Computed values

Q: What does r²SCAN+rVV10 give for KTaSe₃ (space group P6₃mc, hexagonal)?
A: The formation energy is -1.08 eV per atom.

Q: What does r²SCAN give for Au₃In (space group R3̄m, rhombohedral)?
A: The density is 15.94 g/cm³, the energy above competing phases is 7 meV/atom, the cohesive energy is 3.30 eV/atom and the states at Fermi level is 0.31 per eV per atom.

Q: What does r²SCAN+U give for K₂CoV₂O₇ (space group P4̄2₁m, tetragonal)?
A: The volume is 16.6 Å³ per atom.

Q: What does r²SCAN fit to orders give for MnPtF₆ (space group R3̄, rhombohedral) (transition: Néel)?
A: The Curie-Weiss temperature by the fit to orders is -55 K, the magnon bandwidth by the fit to orders is 6 meV and the magnon speed by the fit to orders is 3.8 km/s.

Task: estimate the r²SCAN linear response result for CuCr₅S₈ (space group I4̄m2, tetragonal).
Answer: magnon bandwidth by linear response 189 meV, Curie-Weiss temperature by linear response 574 K and mean-field Curie temperature by linear response 644 K

Q: What does rev-vdW-DF2 give for TlBiSeI₂ (space group P2₁/m, monoclinic)?
A: The density is 6.57 g/cm³ and the energy above competing phases is 27 meV/atom.

Task: estimate the GGA-PBE result for WNi₂Os₃ (space group P2₁/m, monoclinic) (spin-unpolarized).
Answer: density 17.95 g/cm³, cohesive energy 7.24 eV/atom and states at Fermi level 0.58 per eV per atom

Task: estimate the HSE result for Mn₂VSe₃ (space group P6₃/mcm, hexagonal).
Answer: calculated band gap 2.73 eV

Task: estimate the r²SCAN+D4 result for PH₄Cl (space group P6₃mc, hexagonal).
Answer: formation energy -0.27 eV per atom
Measurements on PH4Cl (phase not stated) find a formation enthalpy of -0.25 eV/atom.

Task: estimate the HSE result for Ba6ZrO8 (space group Fm-3m).
Answer: formation energy -2.81 eV per atom

Q: What does r²SCAN+rVV10 give for beta-rhenium tetrachloride?
A: The formation energy is -0.90 eV per atom.

Task: estimate the r²SCAN+U result for RbK₃Mn₃F₁₁ (space group Amm2, orthorhombic).
Answer: density 3.31 g/cm³, energy above competing phases 35 meV/atom and states at Fermi level 0.09 per eV per atom